DFT results

Pb<sub>7</sub>SnRu in P-6, no. 174 was studied in r2SCAN+SOC (remark: doubtful: the cell and its end members may not have kept one structure), where its enthalpy of mixing ΔH<sub>mix</sub> from the P-62m end members RuSn<sub>8</sub> and RuPb<sub>8</sub> equals 32.10 meV/atom.